First-principles data

gaseous Ag(hfac)(NMe3), hfac: hexafluoroacetylacetonato by PBE0-D3(BJ) => shortest center-to-ligand Ag-O distance 2.121 Å, longest Ag–O coordination distance at the Ag center 2.416 Å, r(Ag-N) between the central atom and the ligand 2.195 Å, IAO partial charge of the central Ag atom 0.65 e, QTAIM charge on the central Ag 0.63 e